Simulation summary

compound; system; method; remark; log10 of the rate constant of the reaction from the adsorbed state in s⁻¹ (250 °C)
hydroxyl-covered (-111) face of monoclinic-phase HfO2 with 2.3 singly coordinated and 2.3 bridging OH species per nm²; "reaction BuSH → SBu* + H* (by S-H scission; BuSH = butanethiol), 1.31 nm² cell, gas at 10 Pa"; transition-state theory on rev-vdW-DF2//r2SCAN+rVV10; "this method missed its lab check on sticking probabilities; with estimated vibrations"; 12.2